{"compound": "ordered In2S1.5Te1.5", "space_group": "No. 10", "method": "PBE+D3(BJ)", "mean In-site bond distance (CN = 6) [Å]": 2.863}
{"compound": "YSc2In3N6", "space_group": "C2", "method": "DFT-PBEsol", "mean In-site bond distance (CN = 6) [Å]": 2.334}
{"compound": "ordered Sc0.75In0.25N", "space_group": "No. 12", "method": "DFT-PBEsol", "mean In-site bond distance (CN = 6) [Å]": 2.312}
{"compound": "In3SbSe3Te3", "space_group": "No. 6", "method": "PBE+D3(BJ)", "mean In-site bond distance (CN = 6) [Å]": 2.942}
{"compound": "InGaSiO4", "space_group": "No. 12", "method": "DFT-r2SCAN", "mean In-site bond distance (CN = 6) [Å]": 2.413}
{"compound": "Ge4InBi3Te10", "space_group": "No. 6", "method": "DFT-r2SCAN", "mean In-site bond distance (CN = 6) [Å]": 3.075}
{"compound": "In3Sb3Se4Te5", "space_group": "No. 8", "method": "PBE+D3(BJ)", "mean In-site bond distance (CN = 6) [Å]": 2.927}
{"compound": "InSc3AlN5", "space_group": "No. 8", "method": "DFT-r2SCAN", "mean In-site bond distance (CN = 6) [Å]": 2.294}